{"formula": "cyclo[CH2CH2CH2CH2CH2CH2] surface species on rhodium (100)", "xc": "RPBE//rev-vdW-DF2", "remark": "the same calculation in rev-vdW-DF2 missed its lab check", "adsorption energy, with more negative values meaning stronger binding [eV]": 0.32, "formation energy ΔE_f with respect to gaseous CH4 and H2 [eV]": 5.04}
{"formula": "wurtzite GaN", "sg": "P63mc", "case": "Mn on Ga's site next to Zn on Ga's site, charge -1, spin 2, about Cs symmetry", "xc": "DD-PBE0 on HSE06 geometries", "total spin population on the Ga atoms [electrons]": 0.11, "total spin population on the Mn atoms [electrons]": 3.77, "total spin population on the N atoms [electrons]": 0.12, "total spin population on the Zn atoms [electrons]": 0.00}
{"formula": "MoN", "sg": "Pnma, orthorhombic", "case": "Cl_i migration, parallel to [010], the direction of highest diffusivity, in 1 bar HCl + 1 bar H2, treated as a dilute solid solution with no compound phases, at equilibrium Cl replaces one N and pushes it off its site", "xc": "RPBE + harmonic transition-state theory on rescaled r2SCAN geometries and vibrations", "remark": "not checked against measurements; the defect's cell may have distorted, which slightly raises its energy; the small cell strains the interstitial, raising its energy; the small cell strains the saddle, raising its energy; an unconverged hop may be higher; a lower path may have been missed", "common logarithm of the permeability coefficient in atoms per metre per second at 100 °C": -138.6, "common logarithm of the permeability coefficient in atoms per metre per second at 400 °C": -69.4, "common logarithm of the permeability coefficient in atoms per metre per second at 800 °C": -37.2}
{"formula": "reaction Ti(N(CH3)2)2Cl2* → Ti(N(CH3)2)2Cl* + Cl* on Al-terminated Al3Ti(110) precovered with 7.1 CH3 per nm²", "case": "slab cell with a surface area of 1.4 nm²", "xc": "rev-vdW-DF2", "remark": "this method missed its lab check on clean surfaces' barriers; the layer has a lower arrangement that the search missed; the layer rearranges into a higher form than its reference, and a lower one may exist; the search may have missed a lower arrangement of the layer; the layer is metastable; any barrier to entering the layer is left out; only an estimate, as no saddle converged", "transition-state energy relative to the gas-phase reactant [eV]": 0.25}